At the r²SCAN level, Zr3Nb2WC6 (space group #12) shows a calculated band gap of 0.00 eV.

At the r²SCAN level, CoAl4Si (space group #140) shows a calculated band gap of 0.00 eV.

According to r²SCAN, Li2NiSi (space group #216) has a calculated band gap of 0.00 eV.

At the HSE level, Na2(H2O2)(PF6)2 (space group P-1) shows a calculated band gap of 6.97 eV.

At the r²SCAN level, VO (space group P63/mmc) shows a calculated band gap of 1.67 eV.

At the r²SCAN+U level, Ba4Sr4PbFe4Hf2O16Br6 (space group #53) shows a calculated band gap of 1.68 eV.

At the HSE level, CuAgAsP3 (space group #14) shows a calculated band gap of 0.85 eV.

At the r²SCAN+U level, Ta2VO6 (space group #136) shows a calculated band gap of 0.85 eV.